According to r2SCAN+rVV10, SiMe(NMe2)3 adsorbed on α-cristobalite SiO2(101) with 4.9 single silanols per nm² (molecular adsorption, coverage 0.61 nm⁻²) has a shortest hydrogen bond donated by surface O-H groups, H···N distance of 1.56 Å, a largest change in Si–N bond distance upon adsorption of 0.058 Å, a largest change in C–N bond distance upon adsorption of 0.025 Å and a largest change in Si–C bond distance upon adsorption of -0.010 Å.